{"compound": "hydroxylated monoclinic HfO2(-111) surface bearing 2.3 terminal OH, 2.3 bridging OH and 2.3 H2O per nm²", "system": "reaction O-H* + Hf(NEtMe)4 → O-Hf(NEtMe)3* + HNEtMe (first ligand exchange), A_cell = 1.31 nm²", "method": "RPBE//r2SCAN+rVV10", "remark": "not checked against measurements; other bonds change too", "overall reaction energy ΔE (isolated reactants → isolated products) [eV]": 0.59, "gaseous product desorption energy [eV]": -0.46}
{"compound": "Al(CH3)F2(ads) → Al(CH3)F(ads) + F(ads) on Al-terminated D023-ZrAl3(110)", "method": "r2SCAN+rVV10//rev-vdW-DF2", "remark": "this method puts whole depositions too far uphill", "reaction energy with each species adsorbed separately [eV]": 0.29}
{"compound": "reaction N2H4* → NH2NH* + H* on Ru(10-15) precovered with 0.6 p-cymene per nm²", "system": "1.69 nm² cell, cymene: p-cymene", "method": "RPBE//rev-vdW-DF2", "remark": "not checked against measurements; the search may have missed a lower arrangement of the layer", "reaction energy with each species adsorbed separately [eV]": -0.20}
{"compound": "Si(100)(2×1) with two Cl atoms per dimer (one on each Si)", "system": "etch step (*Si)2(*SiCl)SnCl → the surface without it + SnCl2(g) (SnCl2 leaving, with its neighbour's Cl; Sn in place of the reacting Si atom), A_cell = 1.18 nm²", "method": "r2SCAN+rVV10", "remark": "not checked against measurements; for the first to leave a perfect terrace", "ΔE (adsorbed products, before desorption) [eV]": 3.90}
{"compound": "the reaction cyclo[CH2CHCHCH2CHCHCHCH]* → cyclo[CH2CHCHCHCHCHCHCH]* + H* on Rh(100)", "method": "r2SCAN+rVV10//rev-vdW-DF2", "remark": "not checked against measurements", "reaction energy with each species adsorbed separately [eV]": -0.57}
{"compound": "splitting of HCOOH* into HCO* and OH* on the (110) face of molybdenum with preadsorbed oxygen at 6.2 × 10¹⁴ cm⁻²", "system": "slab cell with a surface area of 1.12 nm²", "method": "optB88-vdW//rev-vdW-DF2", "remark": "not checked against measurements", "reaction energy with each species adsorbed separately [eV]": -1.31}
{"compound": "CH2N* → HCN* + H* on Al/Cu-terminated θ-CuAl2(101)", "method": "optB88-vdW//rev-vdW-DF2", "remark": "not checked against measurements", "reaction energy with each species adsorbed separately [eV]": 0.47}
{"compound": "H transfer from adsorbed CH3CCHC(CH2)O to the Ni/Si-terminated NiSi(010) surface (unit cell with b < a < c) to give CH2CCHC(CH2)O* and H*", "method": "optB88-vdW//rev-vdW-DF2", "remark": "not checked against measurements", "reaction energy with each species adsorbed separately [eV]": 0.06}
{"compound": "elementary step Al(C2H5)3F* → Al(C2H5)2F* + C2H5* on RuAl(110) with mixed Al/Ru termination", "method": "rev-vdW-DF2", "remark": "this method puts whole depositions too far uphill; a bond is so stretched that an adsorbate may be little more than its pieces", "reaction energy with each species adsorbed separately [eV]": -0.63}
{"compound": "SiO2 (amorphous, Si:OH = 6:1, model formula Si36O75H6)", "system": "reaction Si-O + H2S → Si-SH + H-O of one molecule with one Si-O bond, avg. over 3 typical bond sites", "method": "r2SCAN on r2SCAN+rVV10 geometries", "remark": "the same calculation in r2SCAN+rVV10 missed its lab check on reaction energies; the glass is a bond-switching model; at some sites the attacked bond doesn't fully break", "energy of the product minus that of the free molecule plus the empty glass [eV]": 1.85}
{"compound": "non-crystalline GeSe", "system": "reaction Ge-Ge + HF → Ge-F + H-Ge of one molecule with one Ge-Ge bond, at one 2.5 Å bond picked for a low product, with the attacked Ge bonded to 3 Se and 1 Ge, and the leaving Ge to 4 Ge at angles of 82°, 107° and 112° to the bond", "method": "r2SCAN on r2SCAN+rVV10 geometries", "remark": "the same calculation in r2SCAN+rVV10 missed its lab check on reaction energies; a learned potential made the glass", "energy of the product minus that of the free molecule plus the empty glass [eV]": -0.07}
{"compound": "elementary step SiH3Cl* → SiH2Cl* + H* on the Si termination of tetragonal MoSi2(112) at 16.9 nm⁻² F precoverage", "system": "slab cell with a surface area of 1.24 nm²", "method": "RPBE//rev-vdW-DF2", "remark": "not checked against measurements; the surface itself rearranges; the layer rearranges into a higher form than its reference, and a lower one may exist; the layer has a lower arrangement that the search missed; may include a further rebuilding of the surface", "reaction energy with each species adsorbed separately [eV]": 1.31}
{"compound": "non-crystalline Si3N4 with surface concentrations [NH2] = 4.3 nm⁻² and [NH] = 4.3 nm⁻²", "system": "etch step (*N)2(*NH)Si(OH) + H2O(g) → (*N)(*NH)Si(OH)2 + *NH (H2O breaking the Si-N back bond (to *N)), attack on the 1.86 Å bond of the Si with pre-reaction bonds to O (1.64 Å) and N (1.71, 1.79, 1.86 Å), in a cell of 1.16 nm²", "method": "HSE06-D3(BJ)//r2SCAN+rVV10", "remark": "not checked against measurements; its edge-sharing tetrahedra may be unusually reactive; one patch of a glass that a learned potential made; one site of one small amorphous model; the surface is metastable, as it has a lower form", "product energy relative to the separated reactants [eV]": -1.85}
{"compound": "non-crystalline La2Si2O7", "system": "reaction Si-O + H2S → Si-SH + H-O of one molecule with one Si-O bond, one representative site, d(Si–O) = 1.66 Å, ∠Si–O–Si = 118°, attacked Si bound to 4 O, leaving O to 2 Si", "method": "PBE0-D3(BJ) on r2SCAN+rVV10 geometries", "remark": "the same calculation in r2SCAN+rVV10 missed its lab check on reaction energies; a learned potential made the glass; other bonds change too; the search is unsure in glasses with a metal", "energy of the product minus that of the free molecule plus the empty glass [eV]": 1.40}
{"compound": "the reaction SiFI2* → SiI2* + F* on Si-terminated HfSi(210) (axes b < c < a)", "method": "optB88-vdW//rev-vdW-DF2", "remark": "not checked against measurements", "reaction energy with each species adsorbed separately [eV]": -0.19}
{"compound": "non-crystalline AlOF", "system": "ligand transfer F* + Zn(C2H5)2 → C2H5* + ZnF(C2H5), which hands C2H5 to a top Al atom (originally bonded to 4 F and 2 O), 1.39 nm² slab cell", "method": "ωB97M-V//r2SCAN+rVV10", "remark": "not checked against measurements; one site of one small amorphous model; the ligand ends on another atom; the starting site has a lower form", "overall reaction energy, separated reactants to separated products [eV]": 1.14, "E_des of the gaseous product [eV]": 1.25}
{"compound": "non-crystalline TeO2", "system": "reaction Te-O + H2O → Te-OH + H-O of one molecule with one Te-O bond, one site chosen for a low-lying TS, d(Te–O) = 2.11 Å, ∠Te–O–Te = 125°, 4 O on the attacked Te, 2 Te on the leaving O", "method": "r2SCAN on r2SCAN+rVV10 geometries", "remark": "the same calculation in r2SCAN+rVV10 missed its lab check on reaction energies; a learned potential made the glass; other bonds change too", "energy of the product minus that of the free molecule plus the empty glass [eV]": 0.23}
{"compound": "the reaction Hf(N(CH3)2)(NH3)(Cp)* → Hf(HN(CH3)2)(NH2)(Cp)* on Hf/N-terminated HfN(100)", "method": "RPBE//rev-vdW-DF2", "remark": "this method puts whole depositions too far uphill", "reaction energy with each species adsorbed separately [eV]": -0.41}
{"compound": "zb-ZnS(110) with 1 ML H2S (one per top Zn), a third of the H2S dissociated to SH + H", "system": "etch step *Zn + *SH + HF(g) + HF(g) → *Zn-F + HF(g) + H2S(g) (HF turning SH into H2S, with a second HF as the proton's relay), 1.22 nm² slab cell", "method": "ωB97M-V//r2SCAN+rVV10", "remark": "not checked against measurements; other bonds change too; the reference surface relaxed to a lower form", "overall reaction energy, separated reactants to separated products [eV]": 0.83}
{"compound": "dissociation of adsorbed CH3CH(CH3)NH2 into adsorbed CH3CH(CH3)NH and H on the Co/Si-terminated CoSi2(110) surface", "method": "optB88-vdW//rev-vdW-DF2", "remark": "not checked against measurements", "reaction energy with each species adsorbed separately [eV]": -0.39}
{"compound": "PSG with a cation fraction P/(P + Si) of 1/9 (model Si32P4O74)", "system": "reaction Si-O + H2S → Si-SH + H-O of one molecule with one Si-O bond, one site chosen for a low-lying TS, d(Si–O) = 1.63 Å, ∠Si–O–Si = 127°, 4 O on the attacked Si, 2 Si on the leaving O", "method": "r2SCAN+rVV10", "remark": "this method missed its lab check on reaction energies; the glass is a bond-switching model", "energy of the product minus that of the free molecule plus the empty glass [eV]": 0.49}
{"compound": "cyclo[CH(O)CH2CH2CHCHCH2CH2CH]* → cod* + O* on Pt(111)", "system": "cod: 1,5-cyclooctadiene", "method": "r2SCAN+rVV10//rev-vdW-DF2", "remark": "not checked against measurements", "reaction energy with each species adsorbed separately [eV]": -0.37}
{"compound": "α-cristobalite SiO2(101) surface with 4.9 single silanols/nm²", "system": "etch step (*NH)SiF(CH3)2 + HF(g) + NH3(g) → *NH2 + NH3(g) + SiF2(CH3)2(g) (HF breaking the last Si-N back bond, with NH3 as the proton's relay), A_cell = 1.63 nm²", "method": "RPBE//r2SCAN+rVV10", "remark": "not checked against measurements", "overall reaction energy (isolated reactants to isolated products) [eV]": -0.94, "relative energy of the adsorbed product state (separated reactants = 0) [eV]": -0.77, "energy to remove the two co-adsorbed product molecules to the gas phase [eV]": -0.17}
{"compound": "the reaction WO(C6H6)* → W(C6H6)* + O* on W(110)", "method": "RPBE//rev-vdW-DF2", "remark": "this method puts whole depositions too far uphill; an adsorbate's ring lies on the surface, and has nearly left its metal", "reaction energy with each species adsorbed separately [eV]": 0.15}